formula	symmetry	case	theory	result
IrPt	R-3m	-	r2SCAN meta-GGA	volume per atom 14.8 Å³/atom
LaInO3	R-3	-	HSE06 hybrid DFT	calculated Eg (direct) 5.11 eV; theoretical density 6.69 g/cc; signed distance to the hull of all other phases (positive above) 96 meV/atom
SiNF	P63mc	-	r2SCAN+rVV10	incompressibility 85 GPa
Na4B5C5	Cm	-	linear response in PBEsol	electron-phonon coupling constant 0.94
ZrO2	Pca21	-	G0W0 from r2SCAN, with spin-orbit coupling where it matters, averaged at 300 K, over all directions	direction-averaged hole mass from G0W0 2.04 m0
Mg2Ni3O5	P21/m	-	r2SCAN+U	max. atomic moment 1.67 Bohr magnetons; saturation magnetization 0.00 T; energy of the lowest non-ferromagnetic order relative to the ferromagnetic state -58 meV per magnetic atom
BaSrHgSn	P4/nmm	temperature: 300, bands: hse06, carriers: holes, doping: 19	r2SCAN's bands fitted to HSE06's (with spin-orbit coupling)	electronic band gap used (HSE06 hybrid functional, spin-orbit effects included) 0.19 eV
Ba2NbO4	I4/mmm	-	r2SCAN meta-GGA	shear modulus G 55 GPa; tensile modulus 143 GPa
Ac2O2S	P-3m1	-	HSE06 hybrid DFT	calculated Eg (direct) 4.23 eV
HgSiN	P-3m1	-	r2SCAN+rVV10	ΔHf -0.50 eV per atom
BeB38As38Te	P3	-	HSE06 hybrid DFT	theoretical density 5.25 g/cc; signed distance to the hull of all other phases (positive above) 41 meV/atom
YTaRu4Sn2	I41/amd	-	r2SCAN meta-GGA	shear modulus G 108 GPa; tensile modulus 275 GPa